First-principles data

orthorhombic In7 N1 P6 (space group Imm2), V<sub>P</sub> (q = 0) (site 2 of 3), 28-atom simulation cell, with respect to the elemental phases by MACE-MPA-0+D3(BJ) (machine-learned potential) -> formation enthalpy 1.75 eV
rhombohedral Ge2 Si4 Sn1 (space group R3m), V<sub>Si</sub> (q = 0) (site 2 of 8), 42-atom simulation cell, with respect to the elemental phases by HSE06 (remark: doubtful: it includes the strain energy of another functional's geometry) -> formation enthalpy 1.80 eV
monoclinic Hf1 O8 Si1 Ti2 (space group P2/m), Si<sub>Ti</sub> (q = 0), 48-atom simulation cell, with respect to the elemental phases by r²SCAN+rVV10 -> formation enthalpy 1.95 eV
rhombohedral Al2 C3 Hf2 Ti3 (space group R3m), V<sub>Ti</sub> (q = 0) (site 1 of 3), 40-atom simulation cell, with respect to the elemental phases by r²SCAN -> formation enthalpy 6.14 eV
tetragonal Pd9 Ti1 Y2 (space group P4/mmm), V<sub>Pd</sub> (q = 0) (site 4 of 4), 24-atom simulation cell, with respect to the elemental phases by PBEsol -> formation enthalpy 1.93 eV
tetragonal Ba1 Co1 Fe1 P2 (space group I-4m2), Co<sub>Fe</sub> (q = 0), 25-atom simulation cell, with respect to the elemental phases by r²SCAN -> formation enthalpy -0.18 eV
tetragonal Ag1 Au5 Ga2 (space group I4/mcm), V<sub>Au</sub> (q = 0) (6-fold site), 32-atom simulation cell, with respect to the elemental phases by PET-OMat-S (machine-learned potential) -> formation enthalpy 0.09 eV
cubic Mg1 Ni4 Pr1 (space group F-43m), Ni<sub>Mg</sub> (q = 0), 24-atom simulation cell, with respect to the elemental phases by PBEsol -> formation enthalpy 0.66 eV